{"formula": "ordered W0.375Mo0.625N", "sg": "P-3m1, No. 164", "case": "-1% uniaxial strain along [1-100]", "xc": "GGA-PBEsol", "atomic volume [Å^3/atom]": 9.9}